DFT results

MnBi2Te4, sheet, two layers, turned 180°, Te over Bi
functional: PBE+D3(BJ)
remark: doubtful
ionisation energy: 4.57 eV

HfZr<sub>2</sub>MoC<sub>2</sub>N<sub>2</sub> in Pm, monoclinic, superlattice period 2 + 2
functional: MACE-MPA-0 (machine-learned potential)
V/N: 12.3 Å³/atom

WMoSe<sub>2</sub>S<sub>2</sub> in P3m1, trigonal, superlattice period 4 + 4
functional: GFN1-xTB (tight binding)
remark: doubtful: it relaxed to a cell whose proportions differ from the given one's by over 8%
V/N: 18.2 Å³/atom

Ta2Nb4C3N3 in Pm, 1 + 1 superlattice
functional: MACE-MPA-0 (machine-learned potential)
V/N: 11.3 Å³/atom

BiScO<sub>3</sub> in R3m, rhombohedral
functional: DFT (PBEsol)
theoretical density: 6.936 g/cc
mean distance to the closest neighbouring atom: 2.048 Å
lattice parameter a: 5.815 Å
unit-cell edge length c: 7.405 Å
average bond length from Sc to its 6 closest atoms: 2.109 Å

CsKSn<sub>2</sub>P<sub>2</sub> in P3m1, trigonal, superlattice period 1 + 1
functional: DFT (PBEsol)
hole effective mass (harmonic mean over directions): 0.349 m0

MgVAs<sub>2</sub> in P6<sub>3</sub>/mmc, hexagonal
functional: DFT (PBE)
net magnetization: 0.20 μ_B/atom

CrPCl, ultrathin sheet
functional: rev-vdW-DF2
remark: doubtful
electron affinity: 5.70 eV

SnTe<sub>2</sub>, ultrathin sheet, bilayer, 180° twist, Te on top of Te
functional: DFT (LDA)
computed bandgap energy: 0.00 eV

NbMoSe2S2 in Pm, 2 + 2 superlattice
functional: r2SCAN+D3(BJ)
average bond length from S to its 3 closest atoms: 2.446 Å
average bond length from Se to its 3 closest atoms: 2.549 Å

Sb<sub>3</sub>AlP<sub>4</sub> in Pmm2, orthorhombic
functional: MACE-MPA-0 (machine-learned potential)
Debye characteristic temperature from elastic data: 238.1 K

WSeTe, sheet
functional: PBE+D3(BJ)
ΔE<sub>f</sub>: -0.17 eV atom⁻¹

Co3Si2 in P-6m2
functional: r2SCAN+rVV10
D(E) averaged from about 0.4 eV below to about 0.4 eV above E<sub>F</sub>: 0.648 states/eV per atom
spin polarization near E<sub>F</sub>: -31.42 %
maximum spin magnetic moment on a single atom: 1.060 μB

Pb4TeSSe2 in P4mm, 1 + 1 superlattice
functional: revPBE
electron band mass: 0.73 m0

ZrSnS<sub>3</sub>Te in P2<sub>1</sub>, monoclinic, superlattice period 4 + 4
functional: DFT (PBE)
V/N: 34.1 Å³/atom

YLuO<sub>3</sub> in P3m1, trigonal, superlattice period 1 + 1
functional: mBJ
electron band mass: 1.07 m0